Calculated properties

unimolecular gas-phase decomposition of SiCl₂(NH₂) to SiCl₂ + NH₂ by ωB97M-V//ωB97X-D3(BJ) (remark: not checked against measurements) -> dissociation energy at 0 K 2.61 eV
gas-phase dissociation TiMeCl2 → TiMeCl + Cl by B2GP-PLYP-D3(BJ)//ωB97X-D3(BJ) (remark: not checked against measurements) -> dissociation energy at 0 K 4.81 eV
gas-phase dissociation GaCl3(NCMe) → GaCl3 + MeCN, NCMe: acetonitrile by ωB97M-V//ωB97X-D3(BJ) (remark: not checked against measurements) -> dissociation energy at 0 K 0.90 eV
the gas-phase dissociation ZrCl3Br → ZrCl2Br + Cl by CCSD(T)//ωB97X-D3(BJ) (remark: not checked against measurements) -> dissociation energy at 0 K 4.88 eV
reaction SeCl₃(g) → SeCl₂(g) + Cl(g) by ωB97M-V//ωB97X-D3(BJ) (remark: not checked against measurements) -> dissociation energy at 0 K 1.01 eV
gas-phase dissociation Si(vinyl)Cl3 → SiCl3 + C2H3 by B2GP-PLYP-D3(BJ)//ωB97X-D3(BJ) (remark: not checked against measurements) -> dissociation energy at 0 K 4.28 eV
reaction ScCl₂I(g) → ScCl₂(g) + I(g) by PBE0-D3(BJ)//ωB97X-D3(BJ) (remark: not checked against measurements) -> dissociation energy at 0 K 3.77 eV
Ir–C₂H₄ bond cleavage in gas-phase Ir(C₂H₄) by B2GP-PLYP-D3(BJ)//ωB97X-D3(BJ) (remark: not checked against measurements; includes a large, rough spin-orbit shift) -> dissociation energy at 0 K 2.16 eV
gas-phase dissociation SeMe(SH) → Se(SH) + CH3 by PBE0-D3(BJ)//ωB97X-D3(BJ) (remark: not checked against measurements) -> dissociation energy at 0 K 2.34 eV
the gas-phase dissociation P(SiH3)2 → P(SiH3) + SiH3 by B2GP-PLYP-D3(BJ)//ωB97X-D3(BJ) (remark: not checked against measurements) -> dissociation energy at 0 K 2.88 eV
gas-phase dissociation GaCl2(NMe3) → GaCl(NMe3) + Cl by r2SCAN-D4//ωB97X-D3(BJ) (remark: not checked against measurements) -> dissociation energy at 0 K 2.87 eV
gas-phase dissociation Si(OH)3(OEt) → Si(OH)3 + OEt by r2SCAN-D4//ωB97X-D3(BJ) (remark: not checked against measurements; a structure keeps a stray imaginary mode) -> dissociation energy at 0 K 4.92 eV
the gas-phase dissociation aniline → Ph + NH2 by ωB97M-V//ωB97X-D3(BJ) (remark: not checked against measurements) -> dissociation energy at 0 K 4.48 eV
unimolecular gas-phase decomposition of YO(OH) to YO + OH by ωB97M-V//ωB97X-D3(BJ) (remark: not checked against measurements) -> dissociation energy at 0 K 4.66 eV
reaction SiOF₂(g) → SiOF(g) + F(g) by r2SCAN-D4//ωB97X-D3(BJ) (remark: not checked against measurements) -> dissociation energy at 0 K 6.04 eV
gas-phase dissociation SiMeF → SiF + CH3 by CCSD(T)//ωB97X-D3(BJ) (remark: not checked against measurements) -> dissociation energy at 0 K 3.20 eV
gas-phase dissociation SiMe3(O2CH) → SiMe2(O2CH) + CH3 by PBE0-D3(BJ)//ωB97X-D3(BJ) (remark: not checked against measurements) -> dissociation energy at 0 K 3.82 eV
gas-phase dissociation V(NMe2)3 → V(NMe2)2 + NMe2 by PBE0-D3(BJ)//ωB97X-D3(BJ) (remark: not checked against measurements) -> dissociation energy at 0 K 2.97 eV
reaction GeF₂Cl₂(g) → GeFCl₂(g) + F(g) by PBE0-D3(BJ)//ωB97X-D3(BJ) (remark: not checked against measurements) -> dissociation energy at 0 K 4.98 eV
the gas-phase dissociation AlH2(OH) → AlH(OH) + H by B2GP-PLYP-D3(BJ)//ωB97X-D3(BJ) (remark: not checked against measurements) -> dissociation energy at 0 K 3.51 eV
unimolecular gas-phase decomposition of InH₂(PH₃) to InH₂ + PH₃ by ωB97M-V//ωB97X-D3(BJ) (remark: not checked against measurements) -> dissociation energy at 0 K 0.29 eV
gas-phase dissociation AlPhCl → AlCl + Ph by PBE0-D3(BJ)//ωB97X-D3(BJ) (remark: not checked against measurements) -> dissociation energy at 0 K 1.97 eV
reaction CrOCl(g) → CrCl(g) + O(g) by PBE0-D3(BJ)//ωB97X-D3(BJ) (remark: not checked against measurements) -> dissociation energy at 0 K 4.62 eV
reaction GeF(NH₂)(g) → Ge(NH₂)(g) + F(g) by B2GP-PLYP-D3(BJ)//ωB97X-D3(BJ) (remark: not checked against measurements) -> dissociation energy at 0 K 5.49 eV